When tetragonal Pb2ClF5 (I4mm, tetragonal) is calculated with vdW-DF3-opt2 (remark: doubtful: it includes the strain energy of another functional's geometry), the PbF3–PbCl3 mixing energy (Fm-3m endmembers as reference) is -6.443 meV atom⁻¹.